With PBEsol with a finer k-mesh on r²SCAN+rVV10 geometries, we obtain for a shorted capacitor of wurtzite Al0.67Sc0.33N (0001) between Si-ended CoSi2(111) electrodes (8 cation planes thick, ordered alloy with zigzag chains of the rarer cation, fluorite-type CoSi2 strained to fit the film, abrupt single-domain model, polarized from bottom to top, with one N moved from the film's outermost layer into the electrode at the bottom interface, one per 83 Å², neutral cell) (remark: not checked against measurements; an electrode reconstructed) an energy to move that N into the electrode of 2.65 eV.